When SiMe2(NMe2)2 adsorbed on hydroxylated rutile SnO2(110), with 4.7 terminal OH and 4.7 bridging OH per nm² (molecularly adsorbed at 0.78 per nm²) is calculated with r2SCAN+rVV10 in VASP (remark: not checked against measurements; depends on the slab's thickness), the E_ads (negative for stable adsorption) is -0.83 eV.
When the reaction OH* + EtSH → SEt* + H2O (EtSH = ethanethiol) on methylated amorphous SiO2 with 2.8 × 10¹⁴ Si-CH3/cm² and 1.4 × 10¹⁴ OH/cm² (SiOCH model) (at a gas pressure of 10 Pa, in a 1.45 nm² simulation cell) is calculated with transition-state theory on HSE06-D3(BJ)//r2SCAN+rVV10 (remark: r2SCAN+rVV10 missed its lab check on sticking probabilities; one patch of a glass that a learned potential made; the slab may have a lower form; with estimated vibrations), the log₁₀ of the net reaction rate per surface site (s⁻¹) at 150 °C, side reactions ignored is -12.6, the log₁₀ of the net reaction rate per surface site (s⁻¹) at 250 °C, side reactions ignored is -10.3, the log₁₀ of the net reaction rate per surface site (s⁻¹) at 350 °C, side reactions ignored is -8.7 and the log₁₀ of the net reaction rate per surface site (s⁻¹) at 450 °C, side reactions ignored is -7.5.
We ran RPBE + defect scattering theory on off-center O on Si's site in CaSi2 (R-3m) (the 6c Si site whose nearest neighbor is Si at 2.43 Å) (remark: not checked against measurements; may not be converged with the cell's size) and found that its orientationally averaged specific residual resistivity (dilute limit) is 41.2 μΩ cm per at.%.
We ran r2SCAN+rVV10 on octafluorocyclobutane adsorbed on bare amorphous InGaZnO4 (molecularly adsorbed at 0.86 per nm²) (remark: one small patch, and a learned potential made the glass) and found that its E_def,surf is 0.01 eV, its distortion energy of the adsorbate, E_dist,ads is 0.04 eV, its interaction energy between the deformed adsorbate and the deformed surface is -0.95 eV and its non-local van der Waals contribution to the adsorption energy is -0.48 eV.
We ran r2SCAN+rVV10 on free-standing 1T-HfS2 monolayer with B at the S site (remark: depends on the cell's size; not checked against measurements) and found that its formation energy when neutral (from α-B and α-S) is 5.78 eV.
When the product complex of the gas-phase protolysis Co(CH2CHCH2)(CO)3 + HCOOH → Co(HCOO)(CO)3 + CH3CHCH2 (singlet) is calculated with ωB97X-D3(BJ), the entropy relative to the separated reactants at 298 K and 1 bar is -163.6 J/(mol K) and the net Hirshfeld charge on the first reactant moiety is 0.28 e.
When NBN on Mo(110) is calculated with rev-vdW-DF2, the net Bader charge of the adsorbate is -1.90 e, the work function shift on adsorption at 1 adsorbate per 1.12 nm² is 0.03 eV and the highest harmonic vibrational frequency of the adsorbate is 1193 1/cm.
We ran ωB97M-V//ωB97X-D3(BJ) on the gas-phase dissociative ionization e⁻ + WOCl4(NHMe2) → WOCl4 + HNMe2⁺ + 2 e⁻ (remark: not checked against measurements) and found that its thermochemical threshold at 0 K is 9.28 eV.
When Y solute atom at an In lattice site, coherent TB on (111), in indium arsenide (#216) (twinned by rotation, not reflection, net charge 0) is calculated with r2SCAN, the yttrium Bader net charge at the nearest site to the fault plane is 1.82 e, the nearest-neighbour distance of Y at the site closest to the fault plane is 2.759 angstrom, the QTAIM charge of Y at a site remote from the fault is 1.82 e, the distance between Y and its closest neighboring atom, far from the fault is 2.762 angstrom and the defect relaxation volume away from the fault, in the bulk-like region is 11.2 Å^3.
We ran r2SCAN-D4//ωB97X-D3(BJ) on the gas-phase dissociative ionization e⁻ + SiH(NHtBu)2 → SiH(NHtBu) + NHtBu⁺ (rearranged) + 2 e⁻ (remark: not checked against measurements) and found that its thermochemical threshold at 0 K is 7.57 eV.
When the third transition state in the aqueous cleavage of the Ge-S bond of Ge(OH)3-SGeH3 (a cluster model of sulfur-passivated germanium) by HF with H3O⁺ (3 further explicit waters, etchant at 1 mol/L, its parts already together, associative path; at this point: Ge-S breaks) is calculated with B3LYP-D4/C-PCM, the length of the Ge–S bond to the leaving group is 2.958 angstrom and the magnitude of the imaginary wavenumber is 76 1/cm.
We ran ωB97M-V//ωB97X-D3(BJ) on the gas-phase dissociative ionization e⁻ + HfCl(OMe) → Hf(OMe) + Cl⁺ + 2 e⁻ (remark: not checked against measurements; the spin-orbit correction may lower a closed shell slightly too much) and found that its thermochemical threshold at 0 K is 18.23 eV.